Simulation summary

MACE-MPA-0 (machine-learned potential) gives Au2TeS (Cmc21) a bulk modulus of 26 GPa.
LDA gives HfMoPtS6 (Cm) (remark: doubtful: it includes the strain energy of another functional's geometry) a formation energy of -0.91 eV per atom.
LDA predicts that Pd3TeSe5 (R3) (on the lattice of Pt3TeSe5) has a density of states within about 0.2 eV of the Fermi level of 0.413 states/eV per atom.
GGA-PBEsol predicts that AuCu5 (Pmmn) (+0.75% uniaxial strain along [001]) has a volume of 12.4 Å³ per atom.
GGA-PBEsol gives AlGa3Sb2As2 (R3m) an elastic constant C44 of 30.60 GPa, a Poisson's ratio (Hill average) of 0.260, a Vickers hardness (empirical estimate) of 5.131 GPa, a longitudinal speed of sound in a polycrystal of 4.536 km/s, a transverse speed of sound in a polycrystal of 2.585 km/s and an elastic Debye temperature of 289.9 K.
HSE03 predicts that Mo (Im-3m) has a density of states within about 0.2 eV of the Fermi level of 0.480 states/eV per atom and a mean Fermi velocity of 9.120 10⁵ m/s.
GGA-PBEsol predicts that Ag2CdSiS2Se2 (C2) (-1.6% biaxial strain in the (001) plane) has a mean electron effective mass of 0.13 electron masses.
GGA-PBEsol predicts that AlPSSe3 (P1) has a calculated band gap of 1.23 eV.